bare Ru(0001), reaction Hf(NEtMe)4 → C12H31HfN4* + H* (by C-H scission; Hf(NEtMe)4 = tetrakis(ethylmethylamido)hafnium) at a full inhibitor layer of pyridine (bound by pyridine → pyridine*; 2.5 per nm²), less one molecule per cell,, 1.57 nm² cell, gas at 10 Pa by transition-state theory on optB88-vdW//r2SCAN+rVV10 (remark: not checked against measurements; with estimated vibrations) -> activation energy of the reaction from the adsorbed state, from the local Arrhenius slope at 250 °C 0.72 eV, log10 k_fwd (k_fwd in s⁻¹, adsorbed reactant) at 250 °C 2.8, log10 of the reverse rate constant in s⁻¹ at 250 °C 8.6, log10 of the reaction probability per surface collision at 250 °C -5.0
amorphous SiO2 with 4.1 OH/nm², reaction O-H* + Ru(EtCp)(dmpd) → O-Ru(EtCp)* + Hdmpd (Ru(EtCp)(dmpd) = (2,4-dimethylpentadienyl)(ethylcyclopentadienyl)ruthenium) at a full inhibitor layer of acetic acid (bound by AcOH + OH* → C2H3O2* + H2O; 3.4 per nm²), 1.45 nm² periodic slab, gas held at 10 Pa by transition-state theory on HSE06-D3(BJ)//r2SCAN+rVV10 (remark: not checked against measurements; crowded by its periodic images; from a constrained structure, not a true saddle; one patch of a glass that a learned potential made; the slab has a lower form; with estimated vibrations) -> activation energy of the reaction from the adsorbed state, from the local Arrhenius slope at 250 °C 1.87 eV, log10 k_fwd (k_fwd in s⁻¹, adsorbed reactant) at 250 °C -4.6
AlN(0001) surface terminated by NH2 on three quarters of the top Al and by NH3 on the remaining quarter, reaction Ru(dmbd)(CO)3 → Ru(dmbd)(CO)2* + CO (Ru(dmbd)(CO)3 = tricarbonyl(2,3-dimethylbutadiene)ruthenium), 1.00 nm² periodic slab, gas held at 10 Pa by transition-state theory on rev-vdW-DF2//r2SCAN+rVV10 (remark: this method missed its lab check on sticking probabilities; a lower path may exist; the polar slab has an unscreened field; the saddle may be that of another motion) -> activation energy of the reaction from the adsorbed state, from the local Arrhenius slope at 250 °C 1.83 eV, log10 k_fwd (k_fwd in s⁻¹, adsorbed reactant) at 250 °C -3.4, log10 of the reverse rate constant in s⁻¹ at 250 °C 7.4, log10 of the reaction probability per surface collision at 250 °C -17.0
beta-Si3N4 (0001) with 6.0 OH and 6.0 NH groups per nm², reaction O-H* + SiMe3(NMe2) → O-SiMe3* + HNMe2 (SiMe3(NMe2) = (dimethylamino)trimethylsilane), 1.50 nm² periodic slab, gas held at 10 Pa by transition-state theory on ωB97M-V//r2SCAN+rVV10 (remark: r2SCAN+rVV10 missed its lab check on sticking probabilities; a higher saddle may lie on the way; the saddle covers only part of the step; the slab has a lower form) -> activation energy of the reaction from the adsorbed state, from the local Arrhenius slope at 250 °C 0.56 eV, log10 k_fwd (k_fwd in s⁻¹, adsorbed reactant) at 250 °C 5.3, log10 of the reverse rate constant in s⁻¹ at 250 °C -1.1, log10 of the reaction probability per surface collision at 250 °C -4.6